Crystal & Symmetry & System & Functional & Remark & Result \\
\hline
the gas-phase dissociative electron attachment e⁻ + BH2(tBu) → BH(tBu)⁻ + H & - & - & CCSD(T)//ωB97X-D3(BJ) & not checked against measurements; a ground state's spin is unsure & thermochemical reaction threshold ΔE(0 K) 4.13 eV \\
Si(111) with a monolayer of hydrogen (one H bound to each top Si) & - & reaction Si-H* + SiCl4 → Si-SiCl3* + HCl (ligand exchange on a hydrogen-ended surface), 1.15 nm² supercell & HSE06-D3(BJ)//r2SCAN+rVV10 with a ωB97M-V cluster correction & not checked against measurements & adsorption energy E_ads of the reactant (negative = exothermic) -0.38 eV; net energy change from isolated reactants to isolated products 0.43 eV; reaction energy ΔE from non-interacting reactants to adsorbed products, desorption not included 0.22 eV; E_des of the gas-phase product 0.21 eV \\
vapor-phase elimination of atomic O from CrO₂ to give CrO & - & - & r2SCAN-D4//ωB97X-D3(BJ) & not checked against measurements; the double hybrid and the other functionals disagree & dissociation energy at 0 K 5.44 eV \\
Pd₅CdAs & P4/mmm & r²SCAN geometry & r2SCAN with spin–orbit coupling & - & Fermi velocity averaged over the Fermi surface 7.12 ×10⁵ m/s \\
reaction SiH4* + Cl* → SiH3* + HCl* on Ni/Si-terminated NiSi(010) (axes b < a < c) & - & - & rev-vdW-DF2 & this method missed its lab check & activation energy relative to the separately adsorbed reactants 1.17 eV \\
amorphous In-Ga-Zn oxide (In:Ga:Zn = 3:1:2) & - & O atom (bonded to 3 In and 1 Ga at 1.88 to 2.28 Å), defect-free, quenched sample 1 & r2SCAN & such values missed their lab check; a learned potential made the glass & ¹⁷O C_Q -2.95 MHz; asymmetry η_Q of the quadrupole coupling tensor 0.88 \\
boron-doped wurtzite Al₀.₆₇Sc₀.₃₃N (16.7% of cation sites) & - & (0001) film, +2% biaxial strain, one Al₂₄Sc₁₆B₈N₄₈ SQS & r2SCAN+rVV10 & not checked against measurements & static dielectric constant in the c-plane, strain-clamped 11.25; ε_∥(0) for E ∥ c at fixed strain 18.02 \\
amorphous In-Ga-Zn-O (In:Ga:Zn = 1:1:4) & - & Zn atom (neighbours O at 1.92, 1.97, 1.99 and 2.03 Å; H at 2.02 Å; nearest metal Zn at 2.94 Å; 2.02 Å from the defect) at interstitial H (charge 0; as H on metal; nearest metals Zn at 1.8 Å, Zn at 2.0 Å, In at 2.4 Å, Zn at 2.6 Å and In at 3.0 Å) & HSE06 on r2SCAN geometries & a learned potential made the glass; the structure isn't a minimum in HSE06; this form is never the stable one in HSE06 & integrated s spin density within the atom's PAW sphere -0.006 electrons; p-orbital spin population in the atom's PAW sphere -0.002 electrons; d-orbital spin population in the atom's PAW sphere 0.029 electrons \\
low quartz (silica) & - & vacancy on the O sublattice, charge -1, spin 1/2, about C1 symmetry, nucleus: Si with 3 O at 1.67 to 1.70 Å and 1 Si at 2.43 Å, with the most spin & DD-PBE0 on HSE06 geometries & a lower, rearranged state exists & spin density integrated over the atom's Voronoi cell 0.385 electrons \\
amorphous InGaZnO₄ with a low mass density of 4.75 g cm⁻³ & - & O atom (bonded to 2 In and 2 Zn; 3.46 Å from the defect) at interstitial H (charge +1; as a hydroxyl; nearest metals Zn at 2.4 Å, Ga at 2.5 Å, Ga at 2.6 Å, In at 2.8 Å and In at 3.0 Å) & r2SCAN & such values missed their lab check; a learned potential made the glass; includes a lasting rearrangement of the glass & ¹⁷O C_Q 2.18 MHz; asymmetry η_Q of the quadrupole coupling tensor 0.73 \\
gaseous ZnClI⁺ & - & doublet, cation of: chloroiodozinc & ωB97X-D3(BJ) & - & zero-point vibrational energy 0.050 eV \\
interstitial H at the coincidence interface of B20 CoSi(001) with Ru(0001) & - & areal solute density 1/0.96 nm⁻², commensurate 5:15 surface cells, θ = 11.6°, ε(Ru) = 2.5%, -1.4% & r2SCAN & not checked against measurements; an idealized interface, with no sites tried inside the Ru; the host has moments that may be an artifact; the interface was relaxed in a higher electronic state; the conductor would break within itself first & E_FS^seg, bulk CoSi interstitial site to CoSi fracture surface (negative if bound) -1.24 eV \\